{"formula": "C₂CoN₂S₂", "case": "2D slab, biaxial in-plane strain ε = +1%", "xc": "LDA", "magnetic moment [μB/atom]": 0.14}
{"formula": "tetragonal ordered Ba₀.₅Sr₀.₅MnO₃", "sg": "P4/mmm", "case": "in the BaSrTa₂O₆ lattice", "xc": "rSCAN", "magnetic moment [μB/atom]": 0.69}
{"formula": "Fe2CoNiB4", "sg": "Pm", "xc": "PBEsol", "magnetic moment [μB/atom]": 0.12}
{"formula": "rhombohedral Na₄NiO₈Ti₃", "sg": "R3̄m", "xc": "r2SCAN", "magnetic moment [μB/atom]": 0.25}
{"formula": "cubic NiSiV", "sg": "F4̄3m", "xc": "PBE", "magnetic moment [μB/atom]": 0.30}
{"formula": "rhombohedral FeNi₃", "sg": "R3̄m", "xc": "PBEsol", "magnetic moment [μB/atom]": 1.10, "experiment": "Fe0.25Ni0.75 (Pm-3m): saturation moment per atom 1.22 μB (single crystal, 300 K, atomically ordered, volume magnetization)"}
{"formula": "tetragonal O₄TiV", "sg": "I4̄m2", "case": "under an applied pressure of 8 GPa", "xc": "PBE", "magnetic moment [μB/atom]": 0.16}
{"formula": "cubic CoNi₂Rh", "sg": "Fm3̄m", "xc": "PBEsol", "magnetic moment [μB/atom]": 0.92}
{"formula": "tetragonal AlLa₂NiO₆", "sg": "P4/mmm", "xc": "PBEsol", "remark": "doubtful", "magnetic moment [μB/atom]": 0.04}
{"formula": "monoclinic In₂NiO₄", "sg": "C2", "xc": "PBE+U", "magnetic moment [μB/atom]": 0.00}
{"formula": "trigonal MoN₂Ti", "sg": "P3m1", "case": "(0001) plane strained biaxially by -2%", "xc": "PBE", "magnetic moment [μB/atom]": 0.03}
{"formula": "cubic CoMoSi", "sg": "F4̄3m", "xc": "revPBE", "magnetic moment [μB/atom]": 0.23}
{"formula": "orthorhombic Fe₃GeSiY₂", "sg": "Pmma", "xc": "PBE", "magnetic moment [μB/atom]": 0.61}
{"formula": "tetragonal CoF₆MnRb₂", "sg": "P4/mmm", "xc": "PBE+U", "magnetic moment [μB/atom]": 0.20}
{"formula": "tetragonal Co₂Sn₂Th", "sg": "P4/nmm", "case": "AFM, alternating (110) planes", "xc": "PBEsol", "magnetic moment [μB/atom]": 0.13}
{"formula": "monoclinic Ni₅Pt", "sg": "P2/m", "xc": "LDA", "magnetic moment [μB/atom]": 0.59}
{"formula": "InCrO3", "sg": "R3c", "xc": "r2SCAN", "magnetic moment [μB/atom]": 0.60}
{"formula": "hexagonal Be₃F₉NiRb", "sg": "P6̄c2", "xc": "r2SCAN", "magnetic moment [μB/atom]": 0.14}
{"formula": "tetragonal CdCoO₂", "sg": "P4/mmm", "xc": "revTPSS", "remark": "not the ground state", "magnetic moment [μB/atom]": 0.75}
{"formula": "cubic AlCr₄CuS₈", "sg": "F4̄3m", "case": "under an applied pressure of 9 GPa", "xc": "TASK", "magnetic moment [μB/atom]": 0.86}
{"formula": "tetragonal Fe₆NiPt", "sg": "P4/mmm", "case": "(001) plane strained biaxially by +2%", "xc": "TPSS", "magnetic moment [μB/atom]": 2.16}
{"formula": "trigonal AgCoGa", "sg": "P3m1", "case": "AFM, alternating (0001) planes", "xc": "PBE", "magnetic moment [μB/atom]": 0.00}
{"formula": "tetragonal AuCo₃La₂Si₄", "sg": "P4̄m2", "xc": "LDA", "remark": "doubtful", "magnetic moment [μB/atom]": 0.18}
{"formula": "cubic Al₄FeHgSe₈", "sg": "F4̄3m", "case": "in the HgFeAl₄S₈ lattice", "xc": "PBE", "magnetic moment [μB/atom]": 0.28}
{"formula": "VWO5", "sg": "Pmn21", "xc": "PBE", "magnetic moment [μB/atom]": 0.14}
{"formula": "rhombohedral Co₃Fe₂Pt₃", "sg": "R3̄m", "xc": "RPBE", "magnetic moment [μB/atom]": 1.53}
{"formula": "tetragonal Al₂FeMnSn₂", "sg": "P4̄m2", "case": "biaxially strained by -3.6% in the (001) plane, cell otherwise fixed", "xc": "AM05", "magnetic moment [μB/atom]": 0.37}
{"formula": "hexagonal AlCr₂N₃Ti₂", "sg": "P6₃mc", "case": "biaxially strained by -4.5% in the (0001) plane, cell otherwise fixed", "xc": "optB88-vdW", "remark": "doubtful: a reported test of magnetic order or of stability may not show what is said of it", "magnetic moment [μB/atom]": 0.33}
{"formula": "CsCl-type CuZr", "case": "(111) plane strained biaxially by +1.5%", "xc": "LDA (VWN)", "magnetic moment [μB/atom]": 0.00}
{"formula": "monoclinic CrLiO₇P₂", "sg": "P2₁", "xc": "PBE+U", "magnetic moment [μB/atom]": 0.27}
{"formula": "MnVO4", "sg": "Cmmm", "case": "-1% biaxial strain in the (001) plane", "xc": "PBE", "magnetic moment [μB/atom]": 0.62}
{"formula": "GdCoSn", "sg": "Pnma", "xc": "PBE+U", "magnetic moment [μB/atom]": 2.38}